First-principles data

According to DFT (PBEsol), the (111) surface of IrSn2 (Fm-3m) (7.3 Å film) has a mean distance to the nearest neighbour of 2.720 Å, a distance between the film's outermost nuclei of 5.417 Å and a shortest distance between two atoms of 2.704 Å.
At the r2SCAN meta-GGA level, a C₂HfTa(112̄0) slab (R3̄m, #166) (film thickness 9.6 Å) shows a mean distance to the nearest neighbour of 2.165 Å, a distance between the film's outermost nuclei of 7.939 Å and a shortest distance between two atoms of 2.078 Å.